Al2Ba2Se5 (P-3m1, #164) by optB88-vdW -> mean electron effective mass 0.25 m_e
CsLaMo2O8 (P-3m1) by PBEsol -> mean electron effective mass 1.35 m_e
CaMgSSe (Amm2, #38) by TM (remark: doubtful) -> mean electron effective mass 0.56 m_e
CSSc2 (I-42d, #122) by LDA (remark: doubtful) -> mean electron effective mass 0.36 m_e
FrTe2Y (P63/mmc, #194) by MS1 -> mean electron effective mass 0.49 m_e
C5PbSi4 (Imm2, #44) by r²SCAN (remark: doubtful) -> mean electron effective mass 0.36 m_e
In2N4SnZn (I-4, #82) by HISS -> mean electron effective mass 0.14 m_e
GeLi2SSe2 (Imm2, #44) by HSE06 -> mean electron effective mass 0.39 m_e
CsHg2InSe4 (I222, #23) by LDA -> mean electron effective mass 0.22 m_e
ReSSe (F-43m, #216) by HSE06 -> mean electron effective mass 0.41 m_e
Cu2NaPS2Se2 (Fmm2, #42) by r2SCAN+D3(BJ) -> mean electron effective mass 1.38 m_e
Li2PbGeS3Se (Cm) by r²SCAN -> mean electron effective mass 0.40 m_e
O6SbScSr2 (I4/m, #87) by r2SCAN+rVV10 -> mean electron effective mass 0.60 m_e
CaPb2Cl6 (C2/m) by TASK (remark: doubtful) -> mean electron effective mass 0.82 m_e
Ba3CaTe4 (Cmmm) by mBEEF (remark: doubtful) -> mean electron effective mass 0.42 m_e
Al4N3P (Pm) by PBEsol -> mean electron effective mass 0.25 m_e
Mg2Pb4S5Se (Pmm2) by PBEsol -> mean electron effective mass 0.23 m_e
ordered K0.5Na0.5Mg0.75Zn0.25P (Fmm2, #42) by AM05 -> mean electron effective mass 0.19 m_e
AsCd2N3Si2 (C2, #5) by HISS -> mean electron effective mass 0.23 m_e
AgAuBr3Cl2Cs3 (I4mm, #107) by LDA -> mean electron effective mass 0.34 m_e
AlBa2O6Ta (Fm-3m, #225) by PBEsol -> mean electron effective mass 0.84 m_e
CdCu2S4Si (Pc, #7) by r²SCAN -> mean electron effective mass 0.21 m_e
O8ScSi2Ta (I-4m2, #119) by SG4 -> mean electron effective mass 1.68 m_e
Ag2CaS4Sn (I-42m, #121) by PBEsol -> mean electron effective mass 0.20 m_e
Au2S4SiZn (I-4, #82) by PBEsol+D3(BJ) -> mean electron effective mass 0.13 m_e
GeLaNaO4 (P4/nmm, #129) by r²SCAN -> mean electron effective mass 0.36 m_e
K2MgSiTe4 (I-4) by rMGGAC -> mean electron effective mass 0.76 m_e
MgN2Ti (Pmmn, #59) by r²SCAN (remark: doubtful) -> mean electron effective mass 0.43 m_e
Br3ClKOV (P1, #1) by r2SCAN+rVV10 (remark: doubtful) -> mean electron effective mass 3.24 m_e
AsBa3Be3H3P2 (R3, #146) by r2SCAN+D3(BJ)-ATM -> mean electron effective mass 0.88 m_e
AlAuZr (F-43m, #216) by WC -> mean electron effective mass 0.31 m_e
Al2S2Te (I41md, #109) by r²SCAN -> mean electron effective mass 0.52 m_e